* MgIn2Bi in P4/mmm: r²SCAN+rVV10 bulk modulus 45 GPa
* ordered Ta₀.₅Nb₀.₅O₂ in No. 88: HSE06 calculated band gap 1.45 eV
* Ag2GaAlTe4 in I-4: r²SCAN calculated band gap 1.16 eV
* double perovskite La₂MgTiO₆ (100): r²SCAN+rVV10 surface energy 1.54 J/m²